First-principles data

Formula	Symmetry	Method	Formation energy [eV/atom]
Zr3Zn2In	P4/mmm, #123	GGA-PBEsol	-0.3